Simulation summary

r²SCAN gives half-Heusler CaLiP a density ρ of 1.891 g/cm^3, an average nearest-neighbor distance of 2.812 Å, an a-axis length of 6.494 Å and an average distance from the Ca site to its 4 nearest neighbors of 2.812 Å.

LDA predicts that ZnCuCdAu in F-43m has a volume per atom of 14.7 Å³ per atom.

HSE predicts that InCdRh2 in P4/mmm has a volume per atom of 16.3 Å³ per atom.

HSE03 gives InScTe2 in P6_3/mmc a volume per atom of 30.9 Å³ per atom.